Simulation summary

Q: What does ωB97M-V//ωB97X-D3(BJ) give for the gas-phase dissociation WO2Br → WOBr + O (remark: not checked against measurements)?
A: The bond dissociation energy (BDE) at 0 K is 6.98 eV.

Q: What does r²SCAN give for O vacancy in amorphous In–Ga–Zn–O with a cation ratio In:Ga:Zn of 2:1:1 (171-atom model no. 3, E$_F$ = E$_{CBM}$, chemical potential from ½O$_2$) (remark: a learned potential made the glass; not checked against measurements)?
A: The lowest defect formation energy over all sites, charge state +2 is 1.63 eV and the lowest defect formation energy over all sites, charge state 0 is 2.63 eV.

Task: estimate the rev-vdW-DF2 result for Rh(CH$_3$C(O)CHC(CH$_2$)O)(C$_2$H$_4$)$_2$(a) → Rh(C$_2$H$_4$)$_2$(a) + CH$_3$C(O)CHC(CH$_2$)O(a) on rhodium (111) (remark: this method puts whole depositions too far uphill).
Answer: ΔE of reaction with adsorbates at infinite separation 0.05 eV

Q: What does B2GP-PLYP-D3(BJ)//ωB97X-D3(BJ) give for the gas-phase dissociation Ge(NHMe)(NEtMe) → Ge(NEtMe) + NHMe (remark: not checked against measurements)?
A: The bond dissociation energy (BDE) at 0 K is 3.30 eV.

When GaP (F-43m) is measured, the defect level above the valence band is 1.4515 eV (for O, donor level, counted from valence band top, photoneutralization threshold) and the defect level below the conduction band is 0.897 eV (for O, deep donor).
Q: What does HISS give for O$_{\mathrm{P}}$ in gallium phosphide (GaP) (μ$_{tot}$(q = +1) = 0 μB, μ$_{tot}$(q = 0) = 1 μB) (remark: this level is far from its measurements; this method missed its lab check)?
A: The trap level E$_t$ − E$_v$ (+1/0) is 1.63 eV and the trap depth E$_c$ − E$_t$ (+1/0) is 0.91 eV.

Task: estimate the r2SCAN+rVV10 result for the reaction Si-N + NH3 → Si-NH2 + H-N of one molecule with one Si-N bond in amorphous SiCN:H dielectric whose H atomic fraction is 21% (represented by Si$_{46}$N$_{32}$C$_{26}$H$_{28}$) (single representative site, bond length 1.73 Å, nearest neighbors 1 H, 2 N and 1 C for the attacked Si and 3 Si for the leaving N, Si–N–Si angles of 123° and 126° with the breaking bond) (remark: barely checked against measurements; the glass is a bond-switching model; this glass's gap and easiest reactions may be those of defects; probably about 0.2 eV too low, to judge by coupled cluster on molecules; the attacked bond doesn't fully break).
Answer: E$_{TS}$ (vs. free gas + empty glass) 2.76 eV

Task: estimate the r2SCAN-D4//ωB97X-D3(BJ) result for the gas-phase dissociative electron attachment e⁻ + HfF2Cl2 → HfF2Cl + Cl⁻ (remark: not checked against measurements).
Answer: reaction threshold energy from thermochemistry at 0 K 1.72 eV

Q: What does PBE0-D3(BJ) give for gaseous Hf(vinyl)4?
A: The Hf-C bond distance, center to ligand is 2.177 angstrom, the intrinsic atomic orbital charge on the central Hf is 1.29 e and the q(Hf) of the central atom from Bader analysis is 2.29 e.

Q: What does r2SCAN+rVV10 give for 2D GeSe (monolayer, SnS prototype) (relaxed from an initially polar configuration at a biaxial strain of -1%) (remark: not checked against measurements)?
A: The shortest Ge–Se bond length for 5-coordinate Ge is 2.53 angstrom and the largest Ge–Se interatomic distance for Ge with 5 neighbours is 3.39 angstrom.

Q: What does r2SCAN+rVV10 give for the etch step (*NH)2(*O)Si(OH) + HCl(g) → (*NH)(*O)SiCl(OH) + *NH2 (HCl breaking the Si-N back bond) on a-Si$_2$N$_2$O (1.7 NH$_2$ nm⁻², 3.4 OH nm⁻², 3.4 NH nm⁻²) (reacting Si: initial d(Si-O) = 1.62, 1.66 Å, d(Si-N) = 1.70, 1.73 Å, 1.73 Å bond broken, 1.18 nm² supercell) (remark: not checked against measurements; a proton is already shared or passed in the adsorbed state; one patch of a glass that a learned potential made; one site of one small amorphous model; the surface is metastable, as it has a lower form)?
A: The E$_{ads}$ = E(surface + reactant) − E(surface) − E(reactant) is -0.85 eV.

Q: What does ωB97X-D3(BJ) give for the gas-phase ligand exchange CuCl + AlH(CH3)2 → CuH + Al(CH3)2Cl?
A: The Δ$_r$S(298 K, 1 bar) is -9.0 J/(mol K) and the reaction zero-point energy change ΔE$_{ZPE}$ is -3.0 kJ mol⁻¹.

Task: estimate the RPBE at r2SCAN's lattice result for the V$_{\mathrm{Zn}}$-H$_{\mathrm{i}}$ complex in indium gallium zinc oxide (InGaZnO$_4$) in P2/m (Ga and Zn ordered in rows, charge -1, Cs symmetry, local vibrational mode: the 3rd highest of 3, a bend or wag of H across its bond to O).
Answer: harmonic frequency 732 1/cm

Task: estimate the optB88-vdW//rev-vdW-DF2 result for the elementary step AlHF$_2$* + * → AlF$_2$* + H* on W(110) (remark: the same calculation in rev-vdW-DF2 missed its lab check).
Answer: forward barrier E$_a$,fwd, referenced to the adsorbed reactant 0.06 eV and TS energy vs. gas-phase reactant -2.38 eV

Q: What does HISS give for S$_{\mathrm{O}}$ in monoclinic HfO$_2$ in P2$_1$/c (O site with Hf coordination number 3 and average bond distance 2.08 Å, supercell moment 0 μB for charge +2, 1 μB for charge +1) (remark: it has rearranged away from the named sites; a lower electronic state was found; one charge is never the lowest (negative U); the host also self-traps holes; such values missed their lab check)?
A: The vertical luminescence energy for valence-band hole capture, initial defect charge +1 is 0.41 eV and the vertical optical transition energy for hole ionization at q = +2 is 5.55 eV.

Task: estimate the ωB97M-V//ωB97X-D3(BJ) result for the gas-phase EI fragmentation SbHBr$_2$ + e⁻ → [SbHBr]⁺ + Br + 2e⁻ (remark: not checked against measurements).
Answer: reaction threshold energy from thermochemistry at 0 K 10.97 eV

Task: estimate the rev-vdW-DF2 result for Ru(CO)$_4$(g) = Ru(s) + 4 CO(g) (remark: this method missed its lab check, putting depositions too far uphill).
Answer: electronic energy change of the reaction, ΔE 1.98 eV, ΔG$_{rxn}$ (200 °C, each gas at 1 bar) -0.14 eV, ΔG$_{rxn}$ (300 °C, each gas at 1 bar) -0.54 eV and ΔG$_{rxn}$ (400 °C, each gas at 1 bar) -0.94 eV